{"formula": "Ru(Me-amd)(CO) adsorbed on Ru/Si-terminated CsCl-type RuSi(110)", "case": "Me-amd: N,N'-dimethylacetamidinate", "xc": "rev-vdW-DF2", "shortest bond from adsorbate Ru to surface Si [Å]": 2.29, "shortest bond from adsorbate Ru to surface Ru [Å]": 2.77, "shortest bond from adsorbate N to surface Ru [Å]": 2.14, "longest C-N bond length within the adsorbate [Å]": 1.48, "C-C bond length within the adsorbate [Å]": 1.51, "Ru-N bond length within the adsorbate [Å]": 2.14}